Calculated properties

Compound  Symmetry  System  Method  Remark  Result
VW5Mo6  Immm  niobium dopant on a molybdenum site (next to 2 V and 6 W), site fraction 1/12  r²SCAN  -  N(E) within ~0.4 eV of E_F 0.458 states/eV per atom
BaPo  Fm-3m  (110) surface, 10.0 Å film  r2SCAN+D4+SOC  doubtful: it includes the strain energy of another functional's geometry  surface energy per unit area 0.6 J/m^2
PdAuIn4(101) slab  P4/mmm  slab thickness = 14.9 Å  GGA-PBEsol  -  surface energy per unit area 0.8 J/m^2
MgRh2NiN  P4/mmm  neutral missing nickel atom, vs. pure elements, 30 atoms/cell  HSE  doubtful: it includes the strain energy of another functional's geometry  E_form 0.6 eV